Calculated properties

We ran mTASK on Li$_4$AuI$_2$Cl in No. 10 and found that its average electron effective mass is 0.33 mₑ.

When tetragonal Mg2BeHgTe4 (magnesium beryllium mercury telluride) in P-42m, tetragonal is calculated with PBEsol (remark: doubtful), the average electron effective mass is 0.12 mₑ.

We ran r2SCAN+rVV10 on RbAuS2 in P4/mbm and found that its average electron effective mass is 0.65 mₑ.

We ran mBJ on Zn2SiO4 in I-42m and found that its average electron effective mass is 0.46 mₑ.

We ran r2SCAN on YTl$_2$BiSeS$_3$ in No. 6 and found that its average electron effective mass is 0.27 mₑ.

When Cu4Zn2Ge2Se5S3 in P1 is calculated with AM05 (remark: doubtful: the gap is so narrow that the bands may be inverted), the average electron effective mass is 0.07 mₑ.

We ran LDA on Sr$_2$MgS$_3$ in No. 164 and found that its average electron effective mass is 0.40 mₑ.

We ran r2SCAN on ScGe$_2$SbSeS$_4$ in No. 8 and found that its average electron effective mass is 0.42 mₑ.